Calculated properties

trigonal titanium tin platinum selenide (TiSnPtSe6) (P312) | r2SCAN+rVV10 (remark: without LO-TO splitting) | maximum zone-center phonon frequency (no LO-TO splitting) 239 1/cm
monoclinic Ag2HgSnS3Se (Cm), uniaxial strain ∥ [010]: +2% | r2SCAN (remark: without LO-TO splitting) | maximum zone-center phonon frequency (no LO-TO splitting) 326 1/cm
tetragonal barium strontium ruthenium selenide (Ba2SrRuSe6) (I4/m) | PBEsol (remark: without LO-TO splitting) | maximum zone-center phonon frequency (no LO-TO splitting) 214 1/cm
rhombohedral In3Al2N3P2 (R3m) | PBEsol (remark: without LO-TO splitting) | maximum zone-center phonon frequency (no LO-TO splitting) 698 1/cm
Zn2GeTe4 (I-42m) | PBEsol (remark: without LO-TO splitting) | maximum zone-center phonon frequency (no LO-TO splitting) 220 1/cm
hexagonal cobalt telluride (CoTe) (P63/mmc) | LDA (remark: without LO-TO splitting) | maximum zone-center phonon frequency (no LO-TO splitting) 257 1/cm
hexagonal Co-Pt compound CoPt5 (P-62m) | r2SCAN (remark: doubtful: the result may have an error that comes from the set-up or the analysis; without LO-TO splitting) | maximum zone-center phonon frequency (no LO-TO splitting) 170 1/cm
rhombohedral nickel indium selenide (Ni3In2Se2) (R-3m), under 8 GPa | r2SCAN (remark: without LO-TO splitting) | maximum zone-center phonon frequency (no LO-TO splitting) 363 1/cm
cubic strontium gallium hydride (SrGaH5) (F-43m), constrained to the BaGaH5 lattice | r2SCAN (remark: without LO-TO splitting) | maximum zone-center phonon frequency (no LO-TO splitting) 1860 1/cm
Pb4SnS3Se2 (Imm2), -1% biaxial strain in the (100) plane | SevenNet-l3i5 (machine-learned potential) (remark: without LO-TO splitting) | maximum zone-center phonon frequency (no LO-TO splitting) 207 1/cm
tetragonal B3N2P (I-4m2) | PET-MAD-S 1.6 (machine-learned potential) (remark: without LO-TO splitting) | maximum zone-center phonon frequency (no LO-TO splitting) 1052 1/cm
Bi3SbSe3Te3 (R3m) | rVV10 (remark: without LO-TO splitting) | maximum zone-center phonon frequency (no LO-TO splitting) 163 1/cm